Calculated properties

a-SiO2 (4.1 OH/nm²), H2O adsorbed on a full inhibitor layer of butyl(dimethylamino)dimethylsilane (bound by SiMe2(nBu)(NMe2) + H* → SiC6H15* + C2H7N; 2.1 per nm²), surface cell area 1.45 nm² / optB88-vdW//r²SCAN+rVV10 (remark: r2SCAN+rVV10 missed its lab check on layers' densities and losses; one patch of a glass that a learned potential made; the slab has a lower form) / molecular adsorption energy, E(surface + molecule) − E(surface) − E(molecule): -0.49 eV
bare Ru(0001) surface, reaction Ru(tmm)(CO)3 → Ru(tmm)(CO)2* + CO* (Ru(tmm)(CO)3 = tricarbonyl(trimethylenemethane)ruthenium) at a full inhibitor layer of butylsilane (bound by SiH3(nBu) → SiC4H10* + H2; 6.3 per nm²), less one molecule per cell,, surface cell area 1.57 nm², p = 10 Pa / transition-state theory on r²SCAN+rVV10 (remark: not checked against measurements; a higher saddle may lie on the way; a spectator ligand has slipped on or left its metal; from a constrained structure, not a true saddle; other bonds change too; the inhibitors move aside, over an unknown barrier; the product can fall back, so it assumes a further step that takes 1 s; the reference layer relaxed to a lower form; with estimated vibrations) / log10 of the net rate per site in s⁻¹ at 150 °C, for this reaction in the absence of competing ones: -36.9 / log10 of the net rate per site in s⁻¹ at 250 °C, for this reaction in the absence of competing ones: -32.6 / log10 of the net rate per site in s⁻¹ at 350 °C, for this reaction in the absence of competing ones: -29.6
aminated monoclinic HfO2(001), with 3.8 bridging NH2 and 3.8 bridging OH per nm², MoO2Cl2 adsorbed, 1.06 nm² cell / transition-state theory on ωB97M-V//r²SCAN+rVV10 (remark: not checked against measurements; the slab has a lower form) / activation energy for molecular desorption from the Arrhenius equation at 250 °C: 1.89 eV / log10 of the rate constant for non-dissociative desorption in s⁻¹ at 150 °C: -4.6 / log10 of the rate constant for non-dissociative desorption in s⁻¹ at 250 °C: -0.2 / log10 of the rate constant for non-dissociative desorption in s⁻¹ at 350 °C: 2.7 / log10 of the rate constant for non-dissociative desorption in s⁻¹ at 450 °C: 4.7
clean (100)-oriented TiN surface, MoCl5 adsorbed on a full inhibitor layer of diethyl disulfide (bound by Et2S2 → 2 C2H5S*; 2.8 per nm²), surface cell area 1.78 nm², p = 10 Pa / transition-state theory on optB88-vdW//r²SCAN+rVV10 (remark: not checked against measurements; its electronic state is in doubt; the adsorbed precursor is ionized, so this holds only at about one per cell; with estimated vibrations) / log10 θ_mol,eq (fractional, non-reactive) at 400 °C: -3.1